formula & space group & system & functional & result \\
\hline
Ti5VC6 & C2/m & (010) surface, 4.5 Å film & r2SCAN & D(E) averaged from about 0.2 eV below to about 0.2 eV above E$_{F}$ 0.480 states/eV per atom \\
Cd5Se2Te3 & I-4m2 & (100) surface, 9.0 Å film & PBEsol+D3 & electron affinity 3.98 eV \\
ScGaAl$_{6}$N$_{8}$ & F$\bar{4}$3m & - & PBEsol & average electron effective mass 0.52 m_0 \\
ordered PbTe$_{0.25}$S$_{0.75}$ & Pm$\bar{3}$m & - & PBEsol & E$_{form}$ -0.44 eV/atom \\